According to PBEsol + transition-state theory with r2SCAN vibrations, CuAl [C2/m] (off-stoichiometric, +0.2 at.% Cu, cell angle beta = 125 deg) (remark: the same calculation in r2SCAN missed its lab check on diffusion in compounds; leaves out a mechanism that could be faster; a lower path may exist) has a diffusion activation energy Q of Cu along [010] for net transport, not tracer diffusion, at 300 °C of 1.80 eV, a log10 of the mass-transport (non-tracer) diffusion coefficient of Cu along the b axis in cm²/s at 100 °C of -25.3, a log10 of the mass-transport (non-tracer) diffusion coefficient of Cu along the b axis in cm²/s at 300 °C of -17.0 and a log10 of the mass-transport (non-tracer) diffusion coefficient of Cu along the b axis in cm²/s at 400 °C of -14.6.